Computed values

Zr4WZn3 (space group P4/mmm) by MACE-MPA-0 (machine-learned potential) => atomic volume 19 Å³/atom
tetragonal NiCo3Mn4 (space group P4/mmm, #123), neutral cobalt-on-manganese antisite (CoMn) (next to 4 Co and 4 Ni), 32-atom supercell, referenced to the pure elements by MACE-MPA-0 (machine-learned potential) => defect formation enthalpy ΔH_f 0.7 eV
rhombohedral NiTi3S6 (space group R-3, #148), (11-20) slab, 5.8 Å thin film by vdW-DF2 (remark: doubtful: it includes the strain energy of another functional's geometry) => surface energy per unit area 0.5 J/m2
orthorhombic CuPt2Co2 (space group Imm2, #44), (110) slab, 8.5 Å thin film by HSE06 => theoretical energy gap 0.0 eV
triclinic Si27PC4 (space group P1, #1), middle pair by r2SCAN => electronic DOS in a window of about ±0.4 eV centered on the Fermi energy 0.120 states/eV per atom, pair interaction energy (negative = attractive) 0.379 eV
triclinic Bi2SnAu2 (space group P-1, #2) by PBEsol => electronic DOS in a window of about ±0.4 eV centered on the Fermi energy 0.425 states/eV per atom
AlLa6Sb2, (10-10) thin film, roughly 7 angstroms thick, using the ordered phase's crystallographic axes, outermost lanthanum atoms replaced by yttrium by r2SCAN => theoretical energy gap 0.0 eV
monoclinic InSbSe (space group Pm, #6) by rVV10 => K_0 22 GPa
orthorhombic TiV2O5 (space group Cmcm, #63) by PET-OMat-S (machine-learned potential) => G_H 66.10 GPa, Young's modulus (Voigt–Reuss–Hill average) 175.9 GPa, polycrystalline Poisson's ratio ν (Hill average) 0.331, longitudinal wave velocity of the polycrystalline aggregate 8.088 km/s, polycrystalline shear wave velocity 4.067 km/s, Debye temperature from elastic wave velocities 594.2 K
NbPt6Ni2 (space group C2/m), (001) surface, 11.5 Å film by HSE06 => theoretical energy gap 0.0 eV
tetragonal Pt3Ir (space group P4/nmm, #129), (100) slab, 8.2 Å thin film by HSEsol => electronic DOS in a window of about ±0.2 eV centered on the Fermi energy 1.121 states/eV per atom
BeZn4S5 (space group R3m) by r2SCAN+D3(BJ)-ATM => CBM effective mass 0.22 m_e